Simulation summary

compound; case; functional; remark; C 1s binding energy (referenced to the vacuum level of the adsorbate-free surface, calibrated to one measured line) [eV]
am-SiO2 with a surface OH concentration of 4.1 per nm²; "C atom (in a molecule with no bond to the surface; bonded to H and 2 C; one of 5 alike) of intact adsorbed benzaldehyde, adsorbed at a surface density of 0.69 × 10¹⁴ per cm²"; PBEsol ΔSCF on r2SCAN+rVV10 geometries; "its lab check passed, but had no case like this; one small patch, and a learned potential made the glass; the surface is metastable, as it has a lower form; at best metastable, as a reacted form is lower"; 290.26